Simulation summary

trigonal Zn2MgS3 (space group P3m1, no. 156); DFT (r2SCAN); formation enthalpy: -1.21 eV per atom
GaAsSSe3 (space group P1); DFT-PBEsol; formation enthalpy: -0.20 eV per atom
tetragonal Mg4CaGe3 (space group P4/mmm, no. 123); SCAN (remark: doubtful: it includes the strain energy of another functional's geometry); formation enthalpy: -0.40 eV per atom
orthorhombic Cu3Ni (space group Pmmm, no. 47); BLYP (remark: doubtful: it includes the strain energy of another functional's geometry); formation enthalpy: 0.07 eV per atom
CsRbTeSe (space group P3m1); DFT-PBEsol; formation enthalpy: -0.88 eV per atom
tetragonal AgCuSc2 (space group P4/mmm, no. 123); MS2 (remark: doubtful: it includes the strain energy of another functional's geometry); formation enthalpy: -0.27 eV per atom
orthorhombic Rh3CuSc2Si4 (space group C222, no. 21); DFT (r2SCAN); formation enthalpy: -0.94 eV per atom
tetragonal Ca2SrNP (space group P4/mmm, no. 123); PET-OMAD-S+D3(BJ) (machine-learned potential); formation enthalpy: -1.12 eV per atom
orthorhombic CdSr2O3 (space group Immm, no. 71); DFT-PBEsol; formation enthalpy: -2.13 eV per atom
rhombohedral PbIr6Ge5 (space group R32, no. 155); DFT (r2SCAN); formation enthalpy: -0.22 eV per atom
hexagonal Zn4YAl (space group P6/mmm, no. 191); DFT-PBEsol; formation enthalpy: -0.29 eV per atom
monoclinic ordered In0.25Ga0.75Te0.25Se0.75 (space group Cm, no. 8); DFT (LDA); formation enthalpy: -0.44 eV per atom